First-principles data

When a free-standing (112) film of 7 cation layers cut from tetragonal (P42/nmc) HfO2 (indexed on a 3.6 × 3.6 × 5.2 Å cell, bare) is calculated with r2SCAN+rVV10 (remark: not checked against measurements), the magnitude of the in-plane cation off-centering relative to the anions at the slab center is 0.106 Å and the magnitude of the cation off-centring relative to the anions, perpendicular to the surface, at the centre of the film is 0.000 Å.